r²SCAN+U run on rhombohedral FePdF6 (R-3, no. 148), (11-20)-oriented surface finished: surface energy = 0.58 J m-2
DFT (r2SCAN) run on Li2(BF4)F (I41/amd), (111) surface finished: surface energy = 0.39 J m-2